Computed values

DD-RSH-CAM gives a titanium-for-zinc substitution (Ti_{Zn}) in ordered ZnSe₀.₂₅S₀.₇₅ (space group P4̄3m) (alloy with an ordered atomic arrangement) a nearest-neighbor Ti-S distance (charge state +2) of 2.28 Å, a Ti displacement from the ideal lattice site, charge state +2 of 0.03 Å, a nearest-neighbor Ti-S distance (charge state +1) of 2.35 Å, a Ti displacement from the ideal lattice site, charge state +1 of 0.06 Å, a nearest-neighbor Ti-S distance (charge state 0) of 2.43 Å and a Ti displacement from the ideal lattice site, charge state 0 of 0.04 Å.